Computed values

[rSCAN] cadmium mercury telluride CdHg2Te3 [C2]: calculated widest band gap in the vicinity of the Fermi level = 1.026 eV, calculated E_gap (HOMO-LUMO) = 1.026 eV
[r2SCAN+D3(BJ)] Si2GeO6 [C222] (remark: doubtful: the cell and its end members may not have kept one structure): alloy formation enthalpy from the P6222 parent compounds SiO2 and GeO2 = 3.770 meV per atom
[PBEsol] rubidium sulfide Rb2S3 [Cmc21], (100) slab, 11.0 Å film: average nearest-neighbour interatomic distance = 2.545 Å, z_max − z_min of the slab's atomic positions = 10.53 Å, minimum distance between any two atoms = 2.064 Å
[PBEsol] ordered GaP0.2As0.8 (11-20) [R3m], 6.0 Å film: ionization energy = 5.08 eV
[LDA] tungsten titanium oxide WTiO4 [Pmma], (100) slab, 7.9 Å film (remark: doubtful: it includes the strain energy of another functional's geometry): E_surf = 1.32 J m⁻²
[PBEsol] Mn-Co-Al compound MnCoAl2, (110)-oriented slab, about 8 Å thick, with Ga for the outermost Al: work function Φ = 4.81 eV
[LDA] ordered Sc0.5Al0.5N (11-20) [R-3m], 9.2 Å film: ionization energy = 4.09 eV
[LDA] half-Heusler LuPtBi [F-43m], neutral Bi-on-Pt antisite, 24-atom cell (remark: doubtful): DOS within ~0.4 eV of EF = 0.386 states/eV per atom
[PBE] ordered AlP0.5As0.5 [P-3m1], Be incorporated on the Al sublattice (site 2 of 5), 1 in 24: cell length a = 3.681 Å, lattice parameter c = 23.52 Å, average of the 8 shortest interatomic distances from the doping site = 2.553 Å, relative change in volume per atom = -0.813 %
[PBEsol] Bi3SbSe3Te3 (010) [Cm], 4.2 Å film: EA = 3.56 eV
[LDA] ordered Ta0.5Nb0.5N, (10-10)-oriented slab, about 10 Å thick: calculated electronic band gap = 0.00 eV
[PBE] PbLi4Se2I2 [P4/mmm], neutral Pb on the I site (8-fold site), 36-atom cell: net spin magnetization integrated over the cell = 2.931 μB